First-principles data

bare α-Al2O3(0001), Br atom (bonded to Br) of intact adsorbed Br2, coverage 0.73 per nm² | r²SCAN+rVV10 | Br–Br bond length: 2.36 Å | height above the topmost non-hydrogen atom of the adsorbate-free surface: 4.5 Å